Simulation summary

substrate-free Hf0.5Zr0.5O2 film 6 cation layers thick, cut parallel to the (001) plane of the tetragonal P42/nmc crystal, 1 O replaced (2 F for each) per 26 Å² surface cell per side, layer-by-layer Hf/Zr ordering, indices of the 3.6 × 3.6 × 5.2 Å bulk cell by r²SCAN+rVV10 (remark: not checked against measurements; the film left that phase as it relaxed, and what it became depends on the search) -> excess stress per surface in the direction of the 5.06 Å cell edge (positive values tensile) -5.48 N/m, surface excess stress per side of the slab, at right angles to the 5.06 Å cell axis (negative if compressive) -4.66 N/m, per-face excess shear stress magnitude along the 5.06 Å cell vector 1.56 N/m